Computed values

Formula & Symmetry & Case & Theory & Remark & Work function [eV] & observed \\
\hline
indium bismuthide (InBi) & #59 & (010) face, 11.3 Å film & r2SCAN meta-GGA & - & 4.07 & - \\
AuAsTe(100) slab & #12 & 11.5 Å film & r2SCAN meta-GGA & - & 4.47 & - \\
calcium iridium aluminum silicide (Ca3IrAl3Si2) & #189 & (10-10) face, 17.8 Å film & r2SCAN meta-GGA & - & 2.86 & - \\
hafnium nickel germanide (HfNiGe) & #62 & (010) face, 9.6 Å film & r2SCAN meta-GGA & - & 4.40 & - \\
Ti2Mo3Si4 & P21/c & (010) surface, 13.2 Å film & AM05 & - & 3.75 & - \\
WRhPt & Imm2 & (110) surface, 8.9 Å film & TM & - & 5.17 & - \\
inverse Heusler Mn2CoGa(110) slab & - & 4.0 Å film & HSE06 hybrid DFT & - & 3.89 & - \\
Ni2Si & P4/nmm & (100) surface, 8.5 Å film & MS1 & - & 4.78 & Ni2Si (Pnma): work function = 4.9 eV \\
Ca4ZrPd5 intermetallic & #123 & (110) face, 9.7 Å film & r2SCAN meta-GGA & - & 3.13 & - \\
magnesium iridium antimonide (Mg2Ir3Sb) & - & (10-10) surface slab, about 8 Å thick (on the ordered crystal's own axes), with Cd for the outermost Mg & BEEF-vdW & - & 4.76 & - \\
titanium chromium nitride (Ti5CrN6) & #12 & (010) face, 13.3 Å film & GGA-PBEsol & not the ground state & 3.38 & - \\
iridium cobalt germanide (IrCoGe4) & #123 & (101) face, 10.0 Å film & HSE06 hybrid DFT & - & 4.88 & - \\
Cu3In & I4/mmm & (100) surface, 7.6 Å film & DFT-LDA & - & 4.71 & - \\
Sr2Pt3Zn6 intermetallic & #189 & (10-10) face, 6.7 Å film & GGA-PBEsol & - & 3.31 & - \\
Pt3TeS4Se & - & I substituting for S (site 1 of 2) in a sheet, 1 in 16 & GGA-PBEsol & doubtful & 4.24 & - \\
vanadium molybdenum nitride (VMoN) & #129 & (100) face, 4.3 Å film & r2SCAN meta-GGA & - & 4.08 & - \\